According to GGA-PBEsol, BaLaAgS3 [No. 63] (uniaxial strain ε = +3% along [001]) has an energy relative to the unstrained cell of 5.049 meV/atom and a uniaxial stress, positive in tension of 2.093 GPa.